First-principles data

According to HSE06 hybrid DFT, AuInNi2 (Fm-3m) has a theoretical bandgap energy of 0.0 eV.